Calculated properties

Calculations on the GaAlAsSb(010) surface (Cm, #8) (13.3 Å slab) with MS1 yield a work function of 4.47 eV.
Calculations on the CaFe2Si2(101) surface (I4/mmm, #139) (10.8 Å slab) with rMS-RPBEl yield a work function of 4.32 eV.
Calculations on the (110) surface of Pd4P (I41/a) (7.2 Å film) with r²SCAN+rVV10 yield a work function of 4.81 eV.
Calculations on a (100)-oriented slab of YCu2Si2 (≈8 Å thick, Cu → Ag substitution at the outermost Cu sites) with PBEsol yield a work function of 4.42 eV.